First-principles data

MnAl₂Ge(001) slab (space group No. 63), 7.9-Å-thick slab | PET-OMat-S (machine-learned potential) | γ_surf: 1.41 J m⁻²
CaZn (space group No. 166), Ni_Zn, on 1 of 14 sublattice sites | r²SCAN | substitution energy: 0.28 eV
Cd2GeSe4 (space group I-42m), (101) surface, 5.2 Å film | HISS | calculated direct gap Eg,dir: 3.460 eV
SrY₄Se₅ (space group No. 166), Lu_Y (site 2 of 2), 6.25% Lu doping | r²SCAN | a: 4.135 Å | cell length c: 50.51 Å | mean distance between the dopant and its 6 nearest neighbours: 2.841 Å | ΔV/V (per-atom volumes): -0.418 %
AgCu(001) slab (space group No. 65), 12.4-Å-thick slab | PET-MAD-S 1.6 (machine-learned potential) | γ_surf: 1.37 J m⁻²
VPt2S4Te2 (space group P-1), neutral Pt vacancy, 36-atom cell, from the pure elements | r²SCAN (remark: doubtful: it includes the strain energy of another functional's geometry) | formation energy: 3.58 eV
MgTi₂Rh₃ (space group No. 123), neutral Rh_Ti, 24-atom supercell | GGA-PBEsol | density of states N(E) averaged over approximately EF ± 0.4 eV: 0.626 states/eV per atom
LaAg₂Sn₂ (space group No. 129) | vdW-DF-cx | density of states N(E) averaged over approximately EF ± 0.4 eV: 0.396 states/eV per atom
ordered In₀.₆Al₀.₄P (space group No. 12), Zn_Al, on 1 of 6 sublattice sites | r²SCAN | a: 12.47 Å | unit-cell edge length b: 3.764 Å | cell length c: 9.251 Å | mean distance between the dopant and its 6 nearest neighbours: 2.645 Å | ΔV/V (per-atom volumes): 0.218 %
HfPdNiAl(112̄0) slab (space group No. 187), 10.4-Å-thick slab | GGA-PBEsol | γ_surf: 2.10 J m⁻²
Sr₃ZnN (space group No. 221), neutral V_N, 35-atom supercell | GGA-PBEsol | density of states N(E) averaged over approximately EF ± 0.4 eV: 0.795 states/eV per atom
InAuZrTe₃, slab cut parallel to the (010) plane, thickness t ≈ 8 Å (ordered-cell indices), Tl substitution at the outermost In sites | HSE12s | density of states N(E) averaged over approximately EF ± 0.2 eV: 0.065 states/eV per atom
211 MAX phase Nb₂AlC, Re_Al, on 1 of 8 sublattice sites | TASK | density of states N(E) averaged over approximately EF ± 0.4 eV: 0.387 states/eV per atom
Ti₂CuSn (space group No. 123), neutral Sn_Ti, 32-atom supercell | HSE06 | density of states N(E) averaged over approximately EF ± 0.4 eV: 0.604 states/eV per atom
TiNiCo₂Al₁₀ (space group No. 139) | MACE-MPA-0 (machine-learned potential) | formation energy per atom: -0.36 eV atom⁻¹
Cu₂GeO₃(010) slab (space group No. 9), 10.6-Å-thick slab | GGA-PBEsol | EA: 5.67 eV
copper germanide (Cu₃Ge) (space group No. 139), (100)-oriented surface, 14.7-Å-thick slab | HISS (remark: doubtful: it includes the strain energy of another functional's geometry) | γ_surf: 1.26 J m⁻²
Ba₂SnBi₂ (space group No. 127), neutral V_Ba, 30-atom supercell, referenced to the pure elements | GGA-PBEsol (remark: doubtful) | formation energy: 2.65 eV
V₄Fe₅Ga (space group No. 123) | r²SCAN (remark: doubtful: it includes the strain energy of another functional's geometry) | formation energy per atom: -0.03 eV atom⁻¹
Ca₂Ag(110) slab (space group No. 62), 3.5-Å-thick slab | r²SCAN | average nearest-neighbor distance ⟨dNN⟩: 3.008 Å | film thickness t from the outermost nuclear positions: 3.261 Å | smallest interatomic separation: 2.776 Å
La8Rh5Ag (space group I-4), Zr substituting for La (next to 1 Ag and 2 Rh), 1 in 16 | HSE06 | density of states N(E) averaged over approximately EF ± 0.4 eV: 0.559 states/eV per atom
CsKNaP (space group P-3m1), (10-10) surface, 4.5 Å film | r2SCAN+D3(BJ) | VBM depth below vacuum: 1.60 eV
Mg₂YAu₂(100) slab (space group No. 139), 4.0-Å-thick slab | WC | calculated energy band gap: 0.00 eV
BeTlBr3 (space group C2/m), (001) surface, 21.7 Å film | r²SCAN | VBM depth below vacuum: 6.88 eV